## Y2Pt (space group Pnma), -2% biaxial strain in the (100) plane
r2SCAN results
longest distance from Y to its first shell of neighbours: 3.059 Å
strain normal to the (100) plane: 2.233 %

## BaLuAgS3 (space group Cmcm), biaxial ε∥ = +0.5%, (001) plane
r2SCAN results
longest distance from Ag to its first shell of neighbours: 2.529 Å
strain normal to the (001) plane: -0.296 %

## SrSbS4 (space group P-1), (001)-plane biaxial strain: +3%, cell clamped out of plane
MACE-MPA-0 (machine-learned potential) results
energy relative to the unstrained cell: 5.232 meV/atom
mean in-plane stress, positive in tension: 0.948 GPa

## C10H6F6N2O2 (space group P-1)
TASK results
remark: doubtful
mean electron mass: 2.81 m_e